First-principles data

We ran GGA-PBE on a slab model of the (11-20) surface of CrNbC2 (about 7 Å thick (on the ordered crystal's own axes), with Zr for the outermost Cr) (remark: doubtful) and found that its mean NN distance is 2.078 Å, its thickness between the outermost atoms is 6.206 Å and its separation between a replacement atom and the closest atom in the rest of the thin film is 2.186 Å.
When rock-salt silver monochloride(001) (Fm-3m, No. 225) (11.2 Å film) is calculated with GGA-PBEsol, the ionisation energy is 5.65 eV. In experiments on AgCl (Fm-3m), the ionisation energy is 6 eV (photoemission threshold).
We ran HSE on a 2D slab of germanium(IV) selenide and found that its calculated maximum gap around the Fermi energy is 1.548 eV and its calculated energy of the lowest unoccupied state relative to the highest occupied state is 1.548 eV.
We ran r²SCAN on a 2D slab of GeHfO3 and found that its CBM depth below vacuum is 2.86 eV.
When In3PAsSb (Cm) is calculated with PET-MAD-S 1.6 (machine-learned potential), the G_Hill is 24.17 GPa, the VRH Young's modulus is 63.04 GPa, the Poisson's ratio (Voigt–Reuss–Hill average) is 0.304, the hardness (Vickers, empirical estimate) is 3.649 GPa, the longitudinal wave velocity of the polycrystalline aggregate is 3.996 km/s and the S-wave velocity of the polycrystalline material is 2.119 km/s.
When MoSiC2(11-20) (P6_3mc, No. 186) (7.8 Å film) is calculated with LDA, the near-Fermi-level density of states (DOS, window half-width ≈ 0.2 eV) is 0.518 states/eV per atom.
We ran GGA-PBE on YInGa2Al4O12 (R3, No. 146) and found that its formation energy referenced to the R32 phases of YGaAl2O6 and InGaAl2O6 is -1.257 meV per atom.
When the (11-20) surface of ZrMoN2 (P-6m2) (6.0 Å film) is calculated with LDA, the work function Φ is 3.99 eV.